Within r2SCAN+rVV10, a free-standing (001) film of 8 cation layers cut from α-PbO2-type (Pbcn) GeO2 (indexed on a 4.3 × 5.3 × 4.8 Å cell, bare) (remark: not checked against measurements) is found to have a mean bond length of O bound to 2 cations (at the surface) of 1.80 Å and a mean Bader charge of O bound to 2 cations (at the surface) of -1.21 e.

The Si-vacancy pair (Si_N–V_N) in beta-silicon nitride (charge +2, on the N site with 3 Si at 1.73 to 1.74 Å and the N site with 3 Si at 1.73 Å) was studied in r²SCAN (remark: leaves out electrons in basins with no nucleus), where its Bader charge of Si (one atom 1.3 Å from the defect's centre) equals 1.76 e, its Bader charge of Si (one atom 1.4 Å from the defect's centre) equals 2.06 e, its Bader charge of Si (one atom 1.9 Å from the defect's centre) equals 2.19 e, its Bader charge of N (one atom 1.9 Å from the defect's centre) equals -2.30 e, its Bader charge of N (mean over 2 atoms 2.7 Å from the defect's centre) equals -2.29 e and its Bader charge of Si (one atom 2.8 Å from the defect's centre) equals 2.83 e.

Within RPBE on r2SCAN geometries, Sn at an Ru site in a-Ru50Ta50 (mean over sites) (remark: the same calculation in r2SCAN missed its lab check; a learned potential made the glass; only 1 site gave a value; sites were chosen for an easy hop of the host's atom) is found to have an activation energy of the vacancy hop relative to Ru's own (barrier difference less binding) of -0.73 eV.

An In atom (neighbours O at 2.06, 2.16, 2.16, 2.18 and 2.28 Å; nearest metal Ga at 3.16 Å; 2.3 Å from the defect) at an O vacancy (charge +2; the missing O was bonded to 2 In, 1 Ga and 1 Zn; nearest metals In at 2.1 Å, In at 2.3 Å, Ga at 2.4 Å, Zn at 2.9 Å and Ga at 3.3 Å) in amorphous oxide with a metal composition of In:Ga:Zn = 3:1:2 was studied in r2SCAN ΔSCF (remark: not checked against measurements; a learned potential made the glass; includes a lasting rearrangement of the glass; without the cell's charged background, about 0.2 eV higher per unit of positive charge), where its core-level In 3d binding-energy shift (relative to its element's mean in the defect-free film) equals 0.32 eV.

Within rev-vdW-DF2, dissociation of adsorbed CCCC(CF2)O into CCCC(CF)O* and F* on Al-terminated θ-CuAl2(001) (remark: not checked against measurements; the surface itself rearranges) is found to have a reaction energy (each species adsorbed separately) of -1.52 eV.

Within r²SCAN, one extra Bi atom in 7% F fluorosilicate glass (SiOF) (charge -1, Fermi level at mid-gap, mean over cells' lowest sites) (remark: not checked against measurements; the glass is a bond-switching model) is found to have a solution energy (against bulk Bi) of 4.96 eV and a solution energy (against a free Bi atom) of 2.68 eV.

polar orthorhombic ZrO2 (space group 29) with a cation-site Si fraction of 6.25% ((111) film at -2% biaxial strain, one quasi-random Zr30Si2O64 cell, uniform polarization reversal through the tetragonal structure) was studied in HSE06 on r2SCAN+rVV10 geometries (remark: not checked against measurements; the polar phase is strongly distorted; the reversed state isn't stable), where its barrier to reach the tetragonal phase equals 1.1 meV per formula unit.

Within RPBE on r2SCAN geometries, Ga at an Ti site in a-Ti42C17N41 (mean over sites) (remark: not checked against measurements; a learned potential made the glass) is found to have a substitution energy (against bulk Ga and bulk Ti) of 3.62 eV.

interstitial oxygen in amorphous indium gallium zinc oxide (In:Ga:Zn = 3:1:1) was studied in HISS (remark: a learned potential made the glass; not checked against measurements, and a related check on crystals missed), where its standard deviation over sites of the transition level (0/-2) equals 0.30 eV and its standard deviation over sites of the transition level above valence band (0/-2) equals 0.29 eV.

an isolated slab with 8 metal-atom layers built from bulk ferroelectric Pca21 ZrO2 in the (011) orientation (polar axis c, with 2 × (F⁻ added on the positive face and O replaced by F on the negative face) per 38 Å² cell) was studied in r2SCAN+rVV10 (remark: not checked against measurements; includes the effect of the field from its faces' net charge; it may have no barrier to the lower form; rough, as the bare film leaves this phase; only metastable), where its energy change from the bare film (per pair of charges put on the faces, taking up HF and giving off H2O, negative if favorable) equals -1.935 eV.

Within transition-state theory on r2SCAN+rVV10 (no better than guessing on published processes), the initial uptake of (2,4-dimethylpentadienyl)(ethylcyclopentadienyl)ruthenium with no inhibitor on clean Ru(0001) vs. amorphous Al2O3 with 7.2 OH/nm² (precursor at 10 Pa) (remark: this method missed its lab check on sticking probabilities; first steps on ideal surfaces, not a film's selectivity; one patch of a glass that a learned potential made; the slab has a lower form; this approach missed its lab check on selectivity; uptake on Ru(0001) may be too high) is found to have a log10 of the uptake rate on Ru(0001) over that on Al2O3 (150 °C) of 8.3, a log10 of the uptake rate on Ru(0001) over that on Al2O3 (250 °C) of 7.9 and a log10 of the uptake rate on Ru(0001) over that on Al2O3 (350 °C) of 7.7.

Within r2SCAN-D4//PBE0-D3(BJ), the gas-phase reaction Cu(dmae)2 → Cu(dmae) + dmae (dmae: 2-dimethylaminoethoxo) (remark: not checked against measurements) is found to have a bond dissociation enthalpy at 298 K of 359.2 kJ/mol.

The reaction HfCp(NMe2)3 → Hf(C5H5)(NMe2)2* + NMe2* (HfCp(NMe2)3 = (cyclopentadienyl)tris(dimethylamido)hafnium) at a full inhibitor layer of diethyl sulfide (bound by Et2S → C2H5S* + C2H5*; 2.7 per nm²) on W (110), bare (1.48 nm² cell, gas at 10 Pa) was studied in transition-state theory on rev-vdW-DF2//r2SCAN+rVV10 (remark: not checked against measurements; from a constrained structure, not a true saddle; the inhibitors move aside, over an unknown barrier; with estimated vibrations), where its log10 of the rate constant of the reaction from the adsorbed state in s⁻¹ (250 °C) equals -16.9.

Within LDA on r2SCAN+rVV10 geometries, bulk wurtzite Al0.67Sc0.33N (ordered alloy with zigzag chains of the rarer cation, stress-free) (remark: not checked against measurements) is found to have a calculated band gap of 2.75 eV.

Within r²SCAN, an O atom (bonded to 1 In and 3 Zn; 3.38 Å from the defect) at an O vacancy (charge +2; the missing O was bonded to 1 In and 3 Zn; nearest metals Zn at 2.0 Å, Zn at 2.2 Å, Zn at 2.5 Å, In at 2.6 Å and Zn at 3.4 Å) in indium zinc oxide (amorphous, 1 In per 1 Zn) (remark: not checked against measurements; a learned potential made the glass; without the cell's charged background, about 0.2 eV higher per unit of positive charge; with the core hole its sign may differ) is found to have an initial-state O 1s binding-energy shift (relative to its element's mean in the defect-free film) of 0.52 eV and an initial-state O 1s binding-energy shift (relative to the same atom without the defect) of 0.33 eV.

Within HSE06+rVV10 on r2SCAN+rVV10 geometries, single Ir atom on suspended pristine graphene, 2% biaxial tension applied (remark: the same calculation in r2SCAN+rVV10 missed its lab check) is found to have a binding energy (at its deepest site, against the free atom, positive if bound) of 1.35 eV and an energy relative to the free atom (at the transition state for passing through) of 6.09 eV.

The Al-H pair (Al_Y–H_i) in bixbyite yttrium(III) oxide (in its lowest form at each charge) was studied in r²SCAN (remark: not checked against measurements), where its lowest principal value of the elastic dipole (positive if it expands the crystal) (charge +1, Fermi level at the valence band top) equals -11.0 eV, its middle principal value of the elastic dipole (positive if it expands the crystal) (charge +1, Fermi level at the valence band top) equals -9.3 eV and its highest principal value of the elastic dipole (positive if it expands the crystal) (charge +1, Fermi level at the valence band top) equals -1.6 eV.

Within r2SCAN+rVV10, SnO2 in the rutile structure (stress-free, space group P42/mnm) (remark: not checked against measurements) is found to have a mean bond length of Sn of 2.061 Å and an effective coordination number of Sn of 6.

The reaction Si-CH3 + HF → Si-F + CH4 of one molecule with one Si-CH3 bond in carbon-doped oxide (SiCOH) with one CH3 per Si (amorphous Si22C22O33H66 model) (at one 1.84 Å bond picked as typical, with the attacked Si bonded to 3 O and 1 C, and the leaving C to 3 H and 1 Si at angles of 109°, 111° and 113° to the bond, at the transition state) was studied in r2SCAN+rVV10 (remark: the glass is a bond-switching model), where its imaginary wavenumber with the rest of the glass held still equals 607 cm-1, its distance from the attacked Si to the leaving C equals 2.09 Å, its distance from the attacked Si to the molecule's F equals 2.02 Å, its distance from the molecule's F to the transferred H equals 1.26 Å and its distance from the leaving C to the transferred H equals 1.27 Å.

Within RPBE//rev-vdW-DF2, the reaction Al(CH3CH(CH2)CH3)F2* → AlF2* + CH3CH(CH2)CH3* on Al/Ni-terminated NiAl(110) (remark: this method puts whole depositions too far uphill) is found to have a reaction energy (each species adsorbed separately) of 0.76 eV.

gaseous Mo(cod)(CO)⁻ (doublet, anion of: carbonyl(1,5-cyclooctadiene)molybdenum) was studied in PBE0-D3(BJ)//ωB97X-D3(BJ), where its electronic energy of the quartet relative to the doublet equals 0.36 eV.

Within DFT-LDA, antipolar orthorhombic (Pbca) Hf0.5Zr0.5O2 with Er on 18.8% of the cation sites and compensating vacancies on 4.69% of the O sites (stress-free, one quasi-random Hf13Zr13Er6O61 cell) (remark: not checked against measurements; the polar phase is strongly distorted; a more distorted form of the stress-free polar phase is lower; the antipolar phase is strongly distorted; a more distorted form of the stress-free antipolar phase is lower) is found to have an energy relative to the polar Pca21 phase of -19.5 meV per formula unit.

pyridine adsorbed on bare GaAs(110) (coverage 0.74 per nm², intact) was studied in HSE06-D3//r2SCAN+rVV10 (remark: the same calculation in r2SCAN+rVV10 missed its lab check), where its adsorption energy (negative if bound) equals -1.47 eV.

the gas-phase reaction W(C6H6)(CO)3 → W(C6H6)(CO)2 + CO was studied in ωB97M(2)//PBE0-D3(BJ) (remark: this method missed its lab check; a ground state's spin is unsure), where its bond dissociation enthalpy at 298 K equals 251.4 kJ/mol.

Within PBEsol (partly with r2SCAN force constants) + T-matrix and Boltzmann transport, a La atom occupying an Al lattice site in α-aluminium oxide (R-3c) (neutral, La relaxed off the site, 1e20 defects/cm³, averaged over directions) (remark: the same calculation in r2SCAN missed its lab check; may not be converged in the phonon mesh) is found to have a reduction of the lattice thermal conductivity at 300 K of 33 % and an added thermal resistivity at 300 K of 13 m K/kW.

Mo at an interstitial site in zinc-blende indium(III) antimonide was studied in r2SCAN+rVV10 (remark: the spin is unsure; a lower state may be missing), where its unpaired electrons (charge +2) equals 4, its unpaired electrons (charge +1) equals 5, its local moment on the Mo atom (charge +2, in its PAW sphere) equals 3.08 μB and its local moment on the Mo atom (charge +1, in its PAW sphere) equals 3.41 μB.

Within optB86b-vdW, an α-In2Se3 homobilayer (both tetrahedrally coordinated sides at the outer surfaces) switching from AbBcA BaCcB to AbBcA CbAaC by interlayer sliding (at +4% biaxial strain, sites lettered from the bottom, anions in capitals) (remark: not checked against measurements; rough, as the gap is nearly or fully closed; sensitive to the choice of valence shells; a change to the β form may be easier than sliding) is found to have a sliding barrier of 31.75 meV per unit cell and a sliding barrier per area of 2.069 meV/Å².

S_O defect in a free-standing SnO monolayer was studied in HSE (remark: such sites, shapes and spins missed their lab check), where its net spin moment (charge -2) equals 0.0 μB, its distance from the S atom to its nearest neighbour, Sn (charge -2) equals 2.57 Å and its Bader charge of the S atom (charge -2) equals -1.07 e.

Within ωB97M-V//ωB97X-D3(BJ), the gas-phase dissociative electron attachment e⁻ + SiH2(NHMe2) → SiH(NHMe2) + H⁻ (remark: not checked against measurements) is found to have a thermochemical threshold energy at 0 K of 2.63 eV.

An O atom (neighbours Ga at 1.79 Å (which has 3 O), Ga at 1.88 Å (5 O), In at 2.26 Å (6 O); 3.21 Å from the defect) at an O vacancy (charge +1; the missing O was bonded to 2 Ga and 2 Zn; nearest metals Ga at 1.8 Å, Zn at 2.0 Å, Zn at 2.3 Å, Ga at 2.4 Å and Ga at 3.6 Å) in amorphous InGaZnO4 (cooled at 3 K/ps) was studied in LAK on r2SCAN geometries (remark: a learned potential made the glass; this form is never the stable one in HSE06), where its net s spin on the atom (in its PAW sphere) equals 0.006 electrons and its net p spin on the atom (in its PAW sphere) equals 0.052 electrons.

Within RPBE on r2SCAN geometries, Rh at an Ru site in a-Ru50Ta50 (mean over sites) (remark: not checked against measurements; a learned potential made the glass; only 2 sites gave a value) is found to have a substitution energy (against bulk Rh and bulk Ru) of -0.41 eV.

Within rev-vdW-DF2, atomic H adsorbed on Mo/Si-terminated tetragonal MoSi2(110) (remark: this method missed its lab check) is found to have a formation energy (against H2(g)) of -0.23 eV.